First-principles data

crystal  space group  system  theory  remark  result
Ag3AuS2  Ibam  (010) surface, 12.7 Å film  PBEsol  -  ionization energy 5.0 eV
In2Ga2Te3S3  Cm  -  r2SCAN  -  onset of strong absorption (10 per μm) 1.994 eV; reflectance at 589 nm 31.57 %; refractive index at 589 nm 3.463; extinction coefficient at 589 nm 0.570; refractive index at 193 nm 1.785
ordered W0.1Mo0.9  P4/mmm, no. 123  (110) facet, 6.6 Å thick film  r2SCAN  -  mean distance to the nearest neighbour 2.662 Å; distance between the film's outermost nuclei 4.336 Å; shortest distance between two atoms 2.649 Å
Hf-Ta-Fe compound Hf5TaFe4  P4/mmm, no. 123  (110) facet, 4.4 Å thick film  HSE06  doubtful: it includes the strain energy of another functional's geometry  surface energy 2.5 J/m2
tantalum manganese selenide (Ta2MnSe4)  P-1, no. 2  Fe dopant on a Mn site, 1 out of 4  PBEsol  -  lattice constant a 3.417 Å; lattice constant b 6.268 Å; lattice constant c 7.062 Å; mean distance from the doped site to its 6 nearest neighbours 2.561 Å; change in volume per atom -0.976 %
CsO8S2V  P-3, no. 147  neutral Li at an interstitial site, calculated in a cell of 36 atoms  HSE06  doubtful  computed widest gap near the Fermi level 2.653 eV
tantalum gallium carbide (Ta4Ga2C)  Pbam, no. 55  -  r2SCAN+SOC  -  formation energy -0.4 eV/atom
AlB2N2P  I-4m2  -  HISS  -  computed smallest direct gap 2.896 eV
La-Y-Ni-Zn compound LaY2Ni4Zn2  C2/m, no. 12  (010) facet, 6.2 Å thick film  SevenNet-0 (machine-learned potential)  -  surface energy 1.1 J/m2
ytterbium iron germanide (YbFe2Ge2)  I4/mmm, no. 139  (100) facet, 3.9 Å thick film  r2SCAN  -  work function 4.3 eV
Co2PdNi  P-6m2  neutral Ni-on-Pd antisite, 36-atom cell  PBEsol  -  density of states within about 0.4 eV of the Fermi level 1.152 states/eV per atom; spin polarisation near the Fermi level -67.82 %; net spin moment of the cell 40.69 μB; largest spin moment on one atom 1.813 μB
Th2S2SeH2  -  Te substituting for Se in a sheet, 1 in 4  HSE12  -  electron affinity 4.0 eV
HfZr3Co4  Pmmm  neutral Zr vacancy (site 2 of 2), 32-atom cell, from the pure elements  PBEsol  -  formation energy 1.2 eV
HgZnSe2  Pmn21  neutral Se vacancy (next to 1 Hg and 3 Zn), 32-atom cell  GW (G0W0 from r2SCAN)  -  computed widest gap near the Fermi level 1.144 eV; computed gap between filled and empty levels 1.144 eV
Ru2CoNi  P-6m2  (11-20) surface, 7.8 Å film  LDA  -  work function 4.8 eV
Pt-Cu compound Pt7Cu  Fm-3m, no. 225  Fe dopant on a Cu site, 1 out of 4  PBEsol+DMFT  -  largest lasting moment of a d shell in the paramagnet 3.043 μB; largest instantaneous moment of a d shell 3.149 μB
palladium aluminum silicide (PdAl4Si)  R-3m, no. 166  (11-20) facet, 8.5 Å thick film  r2SCAN  -  work function 4.5 eV
Nb-W-Mo compound Nb2WMo8  C2/m, no. 12  (001) facet, 13.6 Å thick film  PET-MAD-S 1.6 (machine-learned potential)  -  surface energy 3.1 J/m2
Ag3TaSe2Te2  Cmm2  neutral Ta vacancy, 32-atom cell  mTASK  doubtful: the moment doesn't fit the electron count, so bands are partly filled on this k-mesh  net spin moment of the cell 1.535 μB; largest spin moment on one atom 0.312 μB
TlMnAsI6  P312  -  r2SCAN+rVV10  -  largest spin moment on one atom 4.617 μB
manganese iron cobalt germanide (MnFe4Co6Ge)  Imm2, no. 44  -  PET-OMat-S (machine-learned potential)  -  volume 12 Å³/atom
Mn2Fe2Co  Fmmm  -  PBEsol  -  formation energy 0.1 eV/atom
potassium gold telluride (KAuTe2)  P4/mbm, no. 127  -  LDA  -  computed widest gap near the Fermi level 0.692 eV; computed gap between filled and empty levels 0.692 eV
potassium mercury telluride (K2HgTe2)  Ibam, no. 72  Bi dopant on a Te site, 1 out of 12  LDA  -  net spin moment of the cell 1 μB; largest spin moment on one atom 0.791 μB
ordered GaTe0.125Se0.625S0.25  P3m1, no. 156  neutral vacancy on the Se sublattice (site 5 of 5), relative to the pure elements, supercell of 48 atoms  r2SCAN+rVV10+SOC  doubtful: it includes the strain energy of another functional's geometry  formation energy 3.2 eV
Au-Cu compound Au3Cu  Pm-3m, no. 221  Sc dopant on an Au site, 1 out of 24  N12  -  density of states within about 0.4 eV of the Fermi level 0.324 states/eV per atom
ScAl2B3N6  Cm  neutral B vacancy (site 2 of 3), 36-atom cell  r2SCAN+D3(BJ)-ATM  -  net spin moment of the cell 1 μB; largest spin moment on one atom 0.416 μB
hafnium niobium sulfide (Hf4NbS10)  C2/m, no. 12  -  r2SCAN+D3(BJ)  -  mean spacing of the layers 5.868 Å
strontium indium gallium oxide (SrInGaO4)  Imma, no. 74  -  r2SCAN+D3(BJ)-ATM  -  static dielectric constant 11
copper molybdenum selenide (Cu2MoSe4)  I-42m, no. 121  neutral vacancy on the Cu sublattice, relative to the pure elements, supercell of 35 atoms  LDA  -  formation energy 1.4 eV
calcium zinc ruthenium oxide (Ca3Zn5Ru2O12)  R32, no. 155  -  SevenNet-l3i5 (machine-learned potential)  doubtful: the cell and its end members may not have kept one structure  energy of mixing from Ca4RuO6 and Zn4RuO6 in the R-3c structure 8.926 meV/atom
Mn-Fe-Co compound MnFe6Co  I4/mmm, no. 139  Zn dopant on a Fe site (next to 8 Fe), 1 out of 24  PBEsol  -  lattice constant a 5.581 Å; lattice constant c 5.610 Å; mean distance from the doped site to its 8 nearest neighbours 2.462 Å; change in volume per atom 0.554 %